Computed values

a-InGaZnO4 (cooled at 270 K/ps) with interstitial H, mean over 11 sites with 1 In + 1 Zn around the site, Fermi level at the conduction band minimum, against ½H2; HSE (remark: a learned potential made the glass; not checked against measurements); formation energy (charge -1, counting only the hydride at -1) 0.71 eV
amorphous indium gallium zinc oxide with an atomic ratio of In:Ga:Zn = 1:1:2, O atom (bonded to 2 In and 2 Zn at 1.92 to 2.16 Å), defect-free, melt-quenched sample 4; r²SCAN (remark: such values missed their lab check; a learned potential made the glass); quadrupole coupling C_Q of ¹⁷O 2.14 MHz; field-gradient asymmetry η 0.55
amorphous In-Zn-O with In:Zn = 1:1, O atom (bonded to 4 In at 2.09 to 2.26 Å), defect-free, melt-quenched sample 4; r²SCAN (remark: such values missed their lab check; a learned potential made the glass); quadrupole coupling C_Q of ¹⁷O -3.15 MHz; field-gradient asymmetry η 0.38
monoclinic HfZrO4 (HZO) (Pc), complex formed by a C substitutional on O and a Mg substitutional on Hf (C_O–Mg_Hf), polar orthorhombic phase, alternating Hf/Zr (001) layers, charge state +2, O site coordinated by 2 Hf (2.04–2.13 Å) and 1 Zr (2.17 Å); r²SCAN (remark: such values missed their lab check, which had only other elements); initial-state Hf 4f binding-energy shift from the perfect crystal (one atom 2.9 Å from the defect's centre) 0.11 eV; initial-state Zr 3d binding-energy shift from the perfect crystal (one atom 3.1 Å from the defect's centre) 0.32 eV; initial-state Zr 3d binding-energy shift from the perfect crystal (one atom 3.7 Å from the defect's centre) 0.67 eV
CNH2* → CNH* + H* on Ru(10-15); rev-vdW-DF2 (remark: this method missed its lab check); activation barrier from the adsorbed reactant 0.82 eV
amorphous indium gallium zinc oxide with an atomic ratio of In:Ga:Zn = 2:1:2, O atom (bonded to 2 In, 1 Ga and 1 Zn at 1.88 to 2.37 Å), defect-free, melt-quenched sample 4; r2SCAN with semicore states (remark: such values missed their lab check; a learned potential made the glass); quadrupole coupling C_Q of ¹⁷O 2.36 MHz
splitting of chemisorbed Ta(C2H5)(CH3)3Cl into adsorbed Ta(C2H4)(CH3)3Cl and a hydrogen adatom on Al-terminated Al3Ta(110); harmonic transition-state theory on RPBE//rev-vdW-DF2 (remark: the barrier may be far too high, as the path may not begin at the reactant's lowest pose; further bonds break past the saddle); log10 of the forward rate constant in s⁻¹ (200 °C) 4.4; log10 of the forward rate constant in s⁻¹ (300 °C) 5.8; log10 of the forward rate constant in s⁻¹ (400 °C) 6.9; log10 of the backward rate constant in s⁻¹ (300 °C, per site at unit coverages) 7.8
(2×1)-reconstructed Si(100) surface with each dimer atom capped by a single H, etch step (*O)2(*SiH)SiF + HF(g) → (*O)(*SiH)SiF2 + *OH (HF breaking the Si-O back bond; O inserted in two of its back bonds), simulation cell of 1.18 nm²; RPBE//r2SCAN+rVV10 (remark: r2SCAN+rVV10 missed its lab check on barriers); activation barrier (from the adsorbed state) 0.96 eV; transition-state energy (relative to the separated reactants) 0.89 eV; reverse barrier 1.14 eV